With GGA-PBEsol, we obtain for the (0001) surface of EuHg3 in P63/mmc (7.6 Å film) (remark: not the ground state) a mean NN distance of 3.179 Å, a height difference between the highest and lowest nuclei in the film of 5.283 Å and a minimum atomic pair distance r_min of 3.145 Å.

With r²SCAN+D3(BJ)-ATM, we obtain for Y15ScSi16 in Fmm2 a near-Fermi-level density of states (DOS, window half-width ≈ 0.4 eV) of 0.488 states/eV per atom.

Calculations on TlSbTeO6 in P312 with GGA-PBEsol yield a bulk modulus of 57 GPa.

With HISS, we obtain for a (10-11)-oriented Sn3As2S6 surface in P-3 (8.8 Å slab) an EA of 3.34 eV.